{"compound": "rhombohedral ZnInGaO4", "space_group": "R3m", "system": "Ag incorporated on the In sublattice, ordered supercell, charge state 0, 2 unpaired spins, isotropic average", "method": "r²SCAN + T-matrix and Boltzmann transport", "remark": "this method missed its lab check; leaves out scattering by the defect's spin or reorientation; the change in the bonds probably reaches beyond the atoms calculated; the real, disordered material conducts heat much less well", "threshold defect concentration (lowering the lattice thermal conductivity at 300 K by 10%) [cm⁻³]": 2.5e+20}
{"compound": "CuAu-I ordered In0.5Ga0.5As", "system": "Cd incorporated on the Ga sublattice, ordered alloy, ground-state structure in each charge state", "method": "DFT-r2SCAN", "remark": "not checked against measurements", "lowest principal value of the elastic dipole (positive if it expands the crystal) (charge -1, Fermi level at the valence band top) [eV]": 3.4, "middle principal value of the elastic dipole (positive if it expands the crystal) (charge -1, Fermi level at the valence band top) [eV]": 3.4, "highest principal value of the elastic dipole (positive if it expands the crystal) (charge -1, Fermi level at the valence band top) [eV]": 5.0}